trigonal Cs$_{3}$ClBr$_{2}$ (P-3m1, No. 164), $\mathrm{Br_{Cl}}^{0}$ center, supercell of 24 atoms by SOGGA → calculated largest E$_{g}$ near the Fermi energy 4.345 eV, calculated energy gap between occupied and unoccupied states 4.345 eV
InGa4Sb5 (I-4) by LDA (remark: doubtful: it includes the strain energy of another functional's geometry) → formation energy from the elements -0.13 eV atom⁻¹
La5Se4S (I4/mmm), (110) surface, 9.0 Å film by r2SCAN (remark: doubtful) → N(E) within ~0.2 eV of E$_{F}$ 0.402 states/eV per atom
orthorhombic ordered Cd$_{0.25}$Hg$_{0.75}$Te (Amm2, No. 38), $\mathrm{Bi_{Hg}}$ center (site 1 of 2), 1/12 substitution by vdW-DF3-opt1 (remark: doubtful: it includes the strain energy of another functional's geometry) → substitutional energy 0.96 eV
monoclinic Li$_{3}$SbNi$_{2}$O$_{6}$(010) surface (C2/m, No. 12), 8.9 Å thick film by HISS (remark: doubtful: it includes the strain energy of another functional's geometry) → E$_{surf}$ 1.31 J/m^2
AlSCl (P3m1), sheet, 1 layer by SG4 (remark: doubtful) → IP 7.66 eV
orthorhombic H$_{2}$MnOCl$_{2}$ (Pnma, No. 62) by HSE12 → calculated energy gap 5.65 eV
monoclinic ordered Al$_{0.2}$In$_{0.8}$As$_{0.4}$Sb$_{0.6}$ (Cm, No. 8) by PET-MAD-S 1.6+D3(BJ) (machine-learned potential) → polycrystalline longitudinal sound velocity 3.876 km s⁻¹, transverse sound velocity v$_{t}$ of the polycrystalline aggregate 2.068 km s⁻¹, elastic Debye temperature θ$_{D}$ 220.0 K
tetragonal CaLaCo$_{4}$Ge$_{4}$ (P4/mmm, No. 123) by PET-OMat-S (machine-learned potential) (remark: without LO-TO splitting) → ω$_{max}$(Γ) 283 1/cm
rhombohedral W$_{6}$Ag(10-10) surface (R-3, No. 148), 3.4 Å thick film by optB88-vdW → WF 4.85 eV
monoclinic CaIrGaAl(001) surface (C2/m, No. 12), 21.3 Å thick film by PBEsol → N(E) within ~0.2 eV of E$_{F}$ 0.582 states/eV per atom
ScTiCo2 (P4/mmm), (110) surface, 4.2 Å film by rMS-RPBEl (remark: doubtful: it includes the strain energy of another functional's geometry) → E$_{surf}$ 1.90 J/m^2